DFT results

Task: estimate the HSE06 result for C on O's site next to Ta on Hf's site in HfO2 (Pca21) (in its lowest form at each charge) (remark: its two charges lie on unlike sites or axes; not checked against measurements).
Answer: transition level above valence band (+3/-1) 2.85 eV, pressure coefficient of the transition level's height above the valence band (+3/-1) -2 meV/GPa and pressure coefficient of the transition level's depth below the conduction band (+3/-1) 11 meV/GPa

Task: estimate the PBEsol result for the band of the antisymmetric Si-O stretch of O bonded to Mo and Si (one mode per cell) at the reacting site after the step O-H* + (O)2MoCl3* → (O)3MoCl2* + HCl (earlier: MoCl5 binds at O-H and loses Cl as HCl, then the grafted group loses Cl as HCl to another O-H) on amorphous SiO<sub>2</sub> with a surface OH density of 4.1 nm⁻² (A<sub>cell</sub> = 1.5 nm²) (remark: not checked against measurements; one small patch, and a learned potential made the glass; the product may have lower forms).
Answer: infrared intensity (per cell, field normal to the surface) 1.7 km/mol

Task: estimate the PBEsol ΔSCF on r2SCAN geometries result for Re incorporated on the Al sublattice in sapphire (alumina) (charge +4, atom: Al with 6 O at 1.76 to 2.20 Å, 2.9 Å from the defect) (remark: such values missed their lab check, which had only other elements; less sure, as charge may have moved towards the hole).
Answer: core-level Al 2p binding-energy shift (relative to the perfect crystal) 1.99 eV

Task: estimate the harmonic transition-state theory on r2SCAN+rVV10//rev-vdW-DF2 result for the reaction cyclo[C(CH2CH2)CHCHCHCH]* + O* → cyclo[C(CH2CH)CHCHCHCH]* + OH* on Ir(100) (remark: the same calculation in rev-vdW-DF2 missed its lab check on barriers; a lower minimum lies just before the saddle).
Answer: log10 of the forward rate constant in s⁻¹ (200 °C, per site at unit coverages) 7.5, log10 of the forward rate constant in s⁻¹ (300 °C, per site at unit coverages) 8.4 and log10 of the forward rate constant in s⁻¹ (400 °C, per site at unit coverages) 9.0

Q: What does DD-PBE0 on HSE06 geometries give for Rh incorporated on the Si sublattice in β-silicon nitride (P6<sub>3</sub>/m) (charge -1, spin 1, about C1 symmetry, nucleus: Si with 4 N at 1.66 to 1.75 Å, 3.07 Å from the atom with the most spin) (remark: the isotropic part lacks core polarization)?
A: The isotropic ²⁹Si hyperfine coupling a is -7.92 MHz and the axial ²⁹Si hyperfine coupling b (A∥ = a + 2b) is -0.72 MHz.

Task: estimate the r2SCAN+rVV10//rev-vdW-DF2 result for *Al(CH<sub>3</sub>)Cl<sub>2</sub> → *Al(CH<sub>3</sub>)Cl + *Cl over Rh(100) (remark: the same calculation in rev-vdW-DF2 missed its lab check).
Answer: activation barrier from the adsorbed reactant 0.08 eV and energy of the transition state relative to the gas-phase reactant -2.66 eV

Task: estimate the PBEsol on r2SCAN+rVV10 geometries result for a wurtzite AlN(0001) capacitor with short-circuited Pt(111) electrodes (8 cation planes thick, fcc Pt strained to fit the film, abrupt single-domain model, with 1 N added for each outermost cation at its top interface, polarized toward the top interface) (remark: not checked against measurements; an electrode reconstructed; an electrode reconstructed in the reference capacitor).
Answer: shift of the top interface's electron barrier from the stoichiometric interface's -1.08 eV

Q: What does r²SCAN give for a freestanding (010) thin film (t = 1.24 nm) of orthorhombic titanium disilicide (Fddd) (a the smallest lattice constant and c the largest, thickness 18 atomic layers, Si outermost on each face with the cut 0.72 Å above the next Ti layer, ordered one-sided adsorption of 4.9 Cl atoms per square nanometer on top) (remark: this method missed its lab check on elements' work functions)?
A: The work function (mean of the top and bottom faces) is 4.78 eV.

Q: What does rev-vdW-DF2 give for surface Ni(PF<sub>3</sub>)<sub>4</sub> splitting into Ni(PF<sub>3</sub>)<sub>3</sub> and PF<sub>3</sub>, all adsorbed, on Ni/Si-terminated NiSi(111) precovered with 5.2 Cl per nm² (lateral cell area: 1.54 nm²) (remark: the barrier may be too high, as the path starts above the reactants' lowest state; the layer rearranges into a higher form than its reference, and a lower one may exist; the search may have missed a lower arrangement of the layer)?
A: The Ni-P distance in the transition state (breaking bond) is 3.32 Å, the magnitude of the transition state's imaginary frequency (rigid slab) is 41 cm-1, the net Bader charge on the adsorbate in the transition state is -0.07 e and the zero-point correction to the forward barrier is -0.06 eV.